DFT results

We ran DFT-r2SCAN on rhombohedral praseodymium iron nitride Pr₂Fe₁₇N₃ (R3̄m, no. 166) and found that its density of electronic states at εF is 0.34 per eV per atom.